Simulation summary

Compound, Space group, Case, Theory, Spin population summed over all Ga atoms [electrons], Spin population summed over all O atoms [electrons], Spin population summed over all Pd atoms [electrons]
beta-Ga2O3, C2/m, "Pd on Ga's site, charge -1, spin 1, on the Ga site with 6 O at a mean 2.00 Å, about Cs symmetry", DD-PBE0 on HSE06 geometries, 0.01, 0.54, 1.44